Calculated properties

| Formula | Space group | Case | Functional | Remark | Theoretical minimum direct energy gap [eV] |
|---|---|---|---|---|---|
| ZnSnSe2 | Pm | - | PBE | - | 1.348 |
| trigonal lithium hexafluorozirconate | - | under biaxial strain of +1% in the (0001) plane | GW (G₀W₀@PBEsol) | - | 11.14 |
| NbBiCs4Cl12 | R-3m | - | HSE06 | - | 1.390 |
| ZrHfMgBaO6 | Pmmm | - | PBE0 | - | 4.174 |
| PbSiC2 | P63mc | - | B3LYP | - | 2.157 |
| ordered Sn0.1Si0.9 | Imm2 | - | PBE0@PBE | doubtful: the step to a band edge, which was taken from another method's bands, may not hold here | 1.477 |
| ordered In0.5Ga0.5Se | P-6m2 | - | LDA | - | 0.227 |
| Zr2N2O | Cc | - | PBEsol | - | 2.000 |